DFT results

According to HSE06 on r2SCAN geometries, an In atom (bonded to 5 O at 2.07 to 2.15 Å) (the lower in coupling of 2 such) in In-Zn-O in the amorphous phase (In:Zn at. ratio 5:1) (pristine, quenched model 4) (remark: such values missed their lab check, which had only other elements; a learned potential made the glass) has a quadrupole coupling C_Q of ¹¹⁵In of -108 MHz.
At the PBE0-D3(BJ)/SMD//B3LYP-D4 level, B-N bond hydrolysis of B(NH₂)₂-NHB(NH₂)₂ (BN cluster model) in water (competing associative path, not the lowest found, 3 extra explicit waters, pure water) (remark: this method missed its lab check) shows a Gibbs energy barrier at 25 °C (largest rise from the reactants or any minimum reached first) of 93.5 kJ/mol.
According to ωB97X-D3(BJ), the transition state of the gas-phase ligand exchange Cu(acac)2 + Si2H6 → CuH(acac) + CH3C(O)CHC(CH3)OSiH2SiH3 (doublet path; acac: acetylacetonate) has a Si-O distance (forming bond) of 1.83 Å and a Si-O Mayer bond order (forming bond) of 0.73.
According to DFT-PBEsol, the band of the symmetric Mo-O stretch of O bonded to Mo and two Zr (mixed with the skeletal bend at Zr bonded to seven O; skeletal bend at Zr bonded to six O; one mode per cell) at the reacting site after the step O-H* + MoO2Cl2 → O-MoO2Cl* + HCl on hydroxylated m-ZrO₂(001) with 7.5 bridging OH/nm² (cell area 1.1 nm²) (remark: the product may have lower forms) has a mean length of the stretching bonds of 1.980 Å.